First-principles data

When a free-standing (001) film of 6 cation layers cut from polar orthorhombic (Pca21) HfO2 (polar axis c, at -3% biaxial strain, bare, faces named by its polarization as cut) is calculated with r2SCAN+rVV10 (remark: not checked against measurements), the ΔE$_{bulk}$ of the parent crystal at the same strain vs. the strain-free m-phase (P21/c) is 145.9 meV per cation. When a freestanding (010)-oriented antipolar Pbca ZrO$_2$ thin film with a thickness of 6 cation layers (Miller indices referred to a 10.1 × 5.3 × 5.1 Å cell, under +3% biaxial strain, clean surfaces) is calculated with one-shot HSE06 on r2SCAN+rVV10 orbitals and geometries (remark: not checked against measurements), the ΔE$_{bulk}$ of the parent crystal at the same strain vs. the strain-free m-phase (P21/c) is 135.0 meV per cation.